SiSe2 (P2_1/c, no. 14) | r2SCAN+rVV10 | electrons per atom (filled shells, Si 3p): 2.3 | electrons per atom (filled shells, Se 4p): 4.4 | band centre from the valence band top (filled shells, Se 4p): -2.24 eV
Sr2AlSn (P2_1/m, no. 11) | DFT (r2SCAN) | electrons per atom (filled shells, Al 3p): 2.8 | band centre from the Fermi level (filled shells, Al 3p): -1.32 eV | electrons per atom (filled shells, Sn 5s): 1.5 | band centre from the Fermi level (filled shells, Sn 5s): -7.12 eV | electrons per atom (filled shells, Sn 5p): 3.7 | band centre from the Fermi level (filled shells, Sn 5p): -1.74 eV
TiCu5Zn6 (Immm, no. 71) | DFT (r2SCAN) | electrons per atom (filled shells, Ti 3d): 3.3 | band centre from the Fermi level (filled shells, Ti 3d): -1.73 eV | electrons per atom (filled shells, Cu 3d): 9.8 | band centre from the Fermi level (filled shells, Cu 3d): -3.53 eV | electrons per atom (filled shells, Zn 3d): 10 | band centre from the Fermi level (filled shells, Zn 3d): -7.78 eV
Mg2Co12P7 (P-6, no. 174) | DFT (r2SCAN) | electrons per atom (filled shells, Co 3d): 8.0 | band centre from the Fermi level (filled shells, Co 3d): -2.26 eV | electrons per atom (filled shells, P 3p): 3.8 | band centre from the Fermi level (filled shells, P 3p): -5.64 eV
Cs2WCl2F4 (C2/m, no. 12) | r2SCAN+U+rVV10 | electrons per atom (filled shells, Cs 5p): 6.0 | band centre from the valence band top (filled shells, Cs 5p): -7.26 eV | electrons per atom (filled shells, W 5d): 3.5 | band centre from the valence band top (filled shells, W 5d): -3.69 eV | electrons per atom (filled shells, Cl 3p): 5.6 | band centre from the valence band top (filled shells, Cl 3p): -2.67 eV
LaYPd4Sn2 (P-6m2, no. 187) | DFT (r2SCAN) | electrons per atom (filled shells, La 5d): 2.0 | band centre from the Fermi level (filled shells, La 5d): -2.45 eV | electrons per atom (filled shells, La 4f): 0.2 | band centre from the Fermi level (filled shells, La 4f): -2.26 eV | electrons per atom (filled shells, Y 4d): 1.9 | band centre from the Fermi level (filled shells, Y 4d): -2.63 eV
MgCu2Zn3 (Cmcm, no. 63) | DFT (r2SCAN) | electrons per atom (filled shells, Cu 3d): 9.8 | band centre from the Fermi level (filled shells, Cu 3d): -3.54 eV | electrons per atom (filled shells, Zn 3d): 10 | band centre from the Fermi level (filled shells, Zn 3d): -7.59 eV
Cs2UW3O12 (P2/m, no. 10) | r2SCAN+U | electrons per atom (filled shells, Cs 5p): 6.0 | band centre from the Fermi level (filled shells, Cs 5p): -9.20 eV | electrons per atom (filled shells, U 6d): 1.6 | band centre from the Fermi level (filled shells, U 6d): -5.77 eV | electrons per atom (filled shells, U 5f): 2.6 | band centre from the Fermi level (filled shells, U 5f): -3.00 eV